Crystal  Symmetry  Functional  Result
FeAs4  C2/m  r2SCAN shifted to the HSE06 gap  refractive index n along [010] at λ = 589 nm 4.68; refractive index along the a axis at 589 nm 4.75; index of refraction at 589 nm for light polarized perpendicular to the ab-plane 5.15
tetragonal Cu$_{2}$CrSe$_{4}$  I$\bar{4}$2m  r2SCAN+rVV10 shifted to the HSE06 gap  refractive index perpendicular to the c axis at 589 nm 3.70; index of refraction for c-polarized light (589 nm) 3.07
monoclinic C$_{12}$H$_{11}$NO$_{3}$S$_{2}$  P2$_{1}$  r2SCAN+rVV10 shifted to the HSE06 gap  RI at 589 nm (8° from the c axis) 1.66; n(589 nm) nearly ⊥ bc 1.89; refractive index n along [010] at λ = 589 nm 1.96
orthorhombic ordered Ba$_{1.5}$Ca$_{1.5}$MoN$_{4}$  P2$_{1}$2$_{1}$2$_{1}$  r2SCAN shifted to the HSE06 gap  refractive index along the a axis at 589 nm 2.49; refractive index n along [010] at λ = 589 nm 2.47; index of refraction for c-polarized light (589 nm) 2.50
triclinic CsGaH$_{3}$  P$\bar{1}$  r2SCAN shifted to the HSE06 gap  n(589 nm) at 27° from the a axis 1.81; 589 nm refractive index along an indicatrix axis inclined at 6° to b 1.85; RI at 589 nm (33° from the c axis) 1.93
TlMnInI4  P21/m  r2SCAN+U+rVV10 shifted to the HSE06 gap  refractive index n along [010] at λ = 589 nm 2.36; refractive index at 589 nm normal to the bc plane 2.45; index of refraction for c-polarized light (589 nm) 2.53
Rb3BAs2  C2/c  r2SCAN+rVV10 shifted to the HSE06 gap  refractive index n along [010] at λ = 589 nm 2.09; RI at 589 nm (51° from the c axis) 2.09; n(589 nm) at 30° from the a axis 3.16
orthorhombic In$_{2}$VBr$_{5}$  Fmm2  r2SCAN+U+rVV10 shifted to the HSE06 gap  refractive index along the a axis at 589 nm 2.24; refractive index n along [010] at λ = 589 nm 2.16; index of refraction for c-polarized light (589 nm) 2.17
hexagonal Mn$_{3}$FeO$_{8}$  P6$_{3}$mc  r2SCAN+U shifted to the HSE06 gap  refractive index perpendicular to the c axis at 589 nm 2.89; index of refraction for c-polarized light (589 nm) 2.56
trigonal NiPdCl$_{6}$  P$\bar{3}$1c  r2SCAN+U+rVV10 shifted to the HSE06 gap  refractive index perpendicular to the c axis at 589 nm 2.72; index of refraction for c-polarized light (589 nm) 2.62
monoclinic PtC$_{10}$N$_{2}$H$_{10}$Cl$_{4}$  C2/m  r2SCAN+rVV10 shifted to the HSE06 gap  n(589 nm) at 6° from the a axis 1.73; refractive index approximately perpendicular to (001) at a wavelength of 589 nm 2.22; refractive index n along [010] at λ = 589 nm 2.22
tetragonal Y$_{2}$Cr$_{2}$O$_{7}$  I4$_{1}$/a  r2SCAN+U shifted to the HSE06 gap  refractive index perpendicular to the c axis at 589 nm 2.90; index of refraction for c-polarized light (589 nm) 2.88
RbAg(HF2)2  I222  r2SCAN shifted to the HSE06 gap  refractive index along the a axis at 589 nm 1.48; refractive index n along [010] at λ = 589 nm 1.47; index of refraction for c-polarized light (589 nm) 1.46
VSbS4  C2/m  r2SCAN+rVV10 shifted to the HSE06 gap  index of refraction for c-polarized light (589 nm) 3.84; 589 nm refractive index along an indicatrix axis inclined at 31° to b 3.16; n(589 nm) at 40° from the a axis 2.92
monoclinic Tl$_{3}$BiSc$_{2}$Se$_{6}$  C2/m  r2SCAN shifted to the HSE06 gap with spin–orbit coupling  n(589 nm) at 9° from the a axis 4.17; refractive index n along [010] at λ = 589 nm 4.23; refractive index approximately perpendicular to (001) at a wavelength of 589 nm 4.34
tetragonal Zr$_{3}$Ni$_{4}$Bi$_{4}$  I$\bar{4}$2m  r2SCAN shifted to the HSE06 gap  refractive index perpendicular to the c axis at 589 nm 5.90; index of refraction for c-polarized light (589 nm) 4.83
trigonal KNaCmF$_{6}$  P$\bar{3}$  r2SCAN shifted to the HSE06 gap  refractive index perpendicular to the c axis at 589 nm 2.13; index of refraction for c-polarized light (589 nm) 1.89
trigonal CsHgMoCl$_{6}$  P312  r2SCAN+U+rVV10 shifted to the HSE06 gap  refractive index perpendicular to the c axis at 589 nm 1.91; index of refraction for c-polarized light (589 nm) 1.84
monoclinic Y$_{2}$CrTiO$_{6}$  P2$_{1}$/c  r2SCAN+U shifted to the HSE06 gap  RI at 589 nm (24° from the c axis) 2.22; refractive index n along [010] at λ = 589 nm 2.24; n(589 nm) at 60° from the a axis 2.25
tetragonal CuHg$_{2}$GaS$_{4}$  I$\bar{4}$  r2SCAN shifted to the HSE06 gap  refractive index perpendicular to the c axis at 589 nm 2.92; index of refraction for c-polarized light (589 nm) 2.86
triclinic C$_{20}$H$_{24}$Cd$_{2}$Cl$_{4}$N$_{2}$O$_{4}$  P$\bar{1}$  r2SCAN+rVV10 shifted to the HSE06 gap  n(589 nm) at 22° from the a axis 1.66; RI at 589 nm (19° from the c axis) 1.90; 589 nm refractive index along an indicatrix axis inclined at 46° to b 2.05
LiVTe3O12  P2  r2SCAN shifted to the HSE06 gap  n(589 nm) at 3° from the a axis 2.13; refractive index n along [010] at λ = 589 nm 2.18; refractive index approximately perpendicular to (001) at a wavelength of 589 nm 2.23
rhombohedral SrPuCl$_{6}$  R$\bar{3}$  r2SCAN+rVV10 shifted to the HSE06 gap  refractive index perpendicular to the c axis at 589 nm 1.81; index of refraction for c-polarized light (589 nm) 1.86
triclinic CrO(PO$_{4}$)  P$\bar{1}$  r2SCAN+U+rVV10 shifted to the HSE06 gap  589 nm refractive index along an indicatrix axis inclined at 29° to b 2.87; RI at 589 nm (24° from the c axis) 2.29; n(589 nm) at 28° from the a axis 3.16
trigonal YScIrO$_{6}$  P$\bar{3}$1c  r2SCAN shifted to the HSE06 gap  refractive index perpendicular to the c axis at 589 nm 3.31; index of refraction for c-polarized light (589 nm) 3.32
monoclinic SbO(PO$_{4}$)  C2/c  r2SCAN shifted to the HSE06 gap  n(589 nm) nearly ⊥ bc 1.72; refractive index n along [010] at λ = 589 nm 1.73; RI at 589 nm (7° from the c axis) 1.75
PbCrTeO6  C2  r2SCAN shifted to the HSE06 gap  RI at 589 nm (20° from the c axis) 1.76; 589 nm refractive index along an indicatrix axis inclined at 23° to b 2.24; n(589 nm) at 30° from the a axis 2.37
rhombohedral PbHg$_{2}$TeO$_{6}$  R$\bar{3}$  r2SCAN shifted to the HSE06 gap  refractive index perpendicular to the c axis at 589 nm 2.59; index of refraction for c-polarized light (589 nm) 2.36
LiCoS2  P-3m1  r2SCAN shifted to the HSE06 gap  refractive index perpendicular to the c axis at 589 nm 3.79; index of refraction for c-polarized light (589 nm) 3.22
ErSb2O4Cl  P4/mmm  r2SCAN shifted to the HSE06 gap  refractive index perpendicular to the c axis at 589 nm 2.44; index of refraction for c-polarized light (589 nm) 2.38
C26H16N8O4  P-1  r2SCAN+rVV10 shifted to the HSE06 gap  589 nm refractive index along an indicatrix axis inclined at 41° to b 1.68; RI at 589 nm (7° from the c axis) 3.11; n(589 nm) at 42° from the a axis 3.35
trigonal Li$_{14}$Mn$_{2}$S$_{9}$  P$\bar{3}$  r2SCAN shifted to the HSE06 gap  refractive index perpendicular to the c axis at 589 nm 2.01; index of refraction for c-polarized light (589 nm) 2.00